DFT results

| crystal | space group | case | functional | remark | result |
|---|---|---|---|---|---|
| cubic boron arsenide | F-43m | point defect Cr_i, zero net charge | HSE06 | from a small supercell, whose images affect the defect strongly | interatomic separation r(Cr-B) for the 4 B atoms closest to Cr 2.09 angstrom; stretching force constant between chromium and each of its 4 nearest boron atoms 3.3 eV/Å²; interatomic separation r(Cr-As) for the 6 As atoms closest to Cr 2.48 angstrom; stretching force constant between chromium and each of its 6 nearest arsenic atoms 6.8 eV/Å² |
| zinc-blende BP | F-43m | interstitial Cr, neutral | HSE06 | from a small supercell, whose images affect the defect strongly | interatomic separation r(Cr-B) for the 4 B atoms closest to Cr 2.02 angstrom; stretching force constant between chromium and each of its 4 nearest boron atoms 5.8 eV/Å²; interatomic separation r(Cr-P) for the 6 P atoms closest to Cr 2.35 angstrom; stretching force constant between chromium and each of its 6 nearest phosphorus atoms 7.7 eV/Å² |